Calculated properties

* Ti3SiO8 (P2/m, No. 10), -3.6% biaxial (001) strain at constant perpendicular cell length: rigid-ion Morse (force field) energy relative to the unstrained cell 51.34 meV/atom, mean in-plane stress, positive in tension -24.97 GPa
* InScZnO4 (R3m, No. 160), +2% biaxial (0001) strain at constant perpendicular cell length: DFT-LDA energy relative to the unstrained cell 11.95 meV/atom, mean in-plane stress, positive in tension 7.879 GPa
* CdNi2Br6, sheet, -1% uniaxial strain in its plane, at right angles to a shortest lattice vector: MACE-MPA-0 (machine-learned potential) energy relative to the unstrained cell 0.433 meV/atom, uniaxial stress, positive in tension -0.327 N/m
* Sr2ZnWO6 (P21/c, No. 14), under uniaxial strain of -1.5% in the [010] direction: DFT (PBEsol) energy relative to the unstrained cell 1.495 meV/atom, uniaxial stress, positive in tension -2.438 GPa
* 4H-Ge (P63/mmc, No. 194), (0001)-plane biaxial strain: -2.4%: DFT (PBE) energy relative to the unstrained cell 13.49 meV/atom, mean in-plane stress, positive in tension -3.978 GPa
* YSeH (P-6m2, No. 187), (0001)-plane biaxial strain: +1%: PET-OMat-S (machine-learned potential) energy relative to the unstrained cell 2.214 meV/atom, mean in-plane stress, positive in tension 2.087 GPa
* ZrSn3Se8 (P-3m1), +1.5% uniaxial strain along [1-100]: SevenNet-l3i5+D3(BJ) (machine-learned potential) energy relative to the unstrained cell 1.154 meV/atom, uniaxial stress, positive in tension 0.954 GPa
* SnSi4Ge5 (Imm2, No. 44), (001)-plane biaxial strain: +2%: PET-OMAD-S (machine-learned potential) energy relative to the unstrained cell 5.859 meV/atom, mean in-plane stress, positive in tension 2.046 GPa
* Rb2CsScF6 (I4/m, No. 87), (110)-plane biaxial strain: +1.2%: DFT (PBEsol) energy relative to the unstrained cell 0.821 meV/atom, mean in-plane stress, positive in tension 0.756 GPa
* alpha-Si3N4 (P31c, No. 159), (11-20)-plane biaxial strain: -1%: DFT (PBEsol) energy relative to the unstrained cell 3.019 meV/atom, mean in-plane stress, positive in tension -4.622 GPa
* SnGeO4 (Pmn21, No. 31), under uniaxial strain of +3% in the [100] direction: MACE-MPA-0+D3(BJ) (machine-learned potential) energy relative to the unstrained cell 8.168 meV/atom, uniaxial stress, positive in tension 7.885 GPa
* GeSi4C5 (I-4m2, No. 119), under uniaxial strain of +2.4% in the [110] direction: GFN1-xTB (tight binding) energy relative to the unstrained cell 4.894 meV/atom, uniaxial stress, positive in tension 5.786 GPa
* MgHfSi2O7 (C2, No. 5), (010)-plane biaxial strain: -1.2%: DFT (PBE) energy relative to the unstrained cell 2.474 meV/atom, mean in-plane stress, positive in tension -2.826 GPa
* MoSi2-type Au2Al, under uniaxial strain of -2% in the [001] direction: EAM (force field) energy relative to the unstrained cell 0.974 meV/atom, uniaxial stress, positive in tension -1.004 GPa
* LuNiFeO4 (R3m, No. 160), (0001)-plane biaxial strain: -3%: PET-OMat-S (machine-learned potential) energy relative to the unstrained cell 19.06 meV/atom, mean in-plane stress, positive in tension -8.541 GPa
* GaAs, (001)-plane biaxial strain: +1.5%: optB88-vdW energy relative to the unstrained cell 3.036 meV/atom, mean in-plane stress, positive in tension 1.444 GPa
* hexagonal close-packed Al, (0001)-plane biaxial strain: -1.6%: SevenNet-l3i5 (machine-learned potential) energy relative to the unstrained cell 3.387 meV/atom, mean in-plane stress, positive in tension -2.254 GPa
* In2Te5 (I4/m, No. 87), under uniaxial strain of +2.25% in the [001] direction: CHGNet 0.3.0 (machine-learned potential) energy relative to the unstrained cell 0.527 meV/atom, uniaxial stress, positive in tension 0.221 GPa
* YSc2InN4 (P2/m), +1.5% shear strain between [100] and [010]: hybrid DFT (HSE06) (remark: doubtful: it includes the strain energy of another functional's geometry) energy relative to the unstrained cell 1.245 meV/atom
* AlBN2 (P3m1), -3.6% biaxial strain in the (0001) plane: SevenNet-l3i5 (machine-learned potential) energy relative to the unstrained cell 38.47 meV/atom, mean in-plane stress, positive in tension -21.75 GPa
* In5Ga2P4As3 (R3m, No. 160), (11-20)-plane biaxial strain: +1%: PET-OMat-S (machine-learned potential) energy relative to the unstrained cell 1.953 meV/atom, mean in-plane stress, positive in tension 1.155 GPa
* HfZrTi2Se8 (P3m1), +2% biaxial strain in the (0001) plane: r2SCAN+D3(BJ) energy relative to the unstrained cell 7.717 meV/atom, mean in-plane stress, positive in tension 2.659 GPa
* AuCu2AsSe3S (Cm, No. 8), under uniaxial strain of -1.5% in the [001] direction: PET-OMAD-S (machine-learned potential) energy relative to the unstrained cell 0.395 meV/atom, uniaxial stress, positive in tension -0.405 GPa
* post-perovskite CaIrO3, (001)-plane biaxial strain: +0.8%: SevenNet-l3i5 (machine-learned potential) energy relative to the unstrained cell 1.406 meV/atom, mean in-plane stress, positive in tension 2.376 GPa